Computed values

Compound	Symmetry	Functional	Cell volume per atom [Å³/atom]
Sn5Se2I6	C2/m	r2SCAN+rVV10	35.3
CdHgZn2S4	Ama2	Stillinger-Weber (force field)	22.3